compound; space group; theory; lowest optical phonon at the zone centre (negative if imaginary) [cm⁻¹]
Ti2Ru3Ga; P4/mmm; PET-OMat-S (machine-learned potential); 106.5
Co4NiCu2; R3m; EAM (force field); 54.58
MnPdTe4; C2/m; MACE-MPA-0 (machine-learned potential); 51.74
I1 Li2 O6 Y1; R-3; PBEsol; 157.4